Calculated properties

crystal & space group & functional & mass density [g cm⁻³] \\
\hline
BaSr4Ca15 & P4/mmm & r2SCAN & 1.93 \\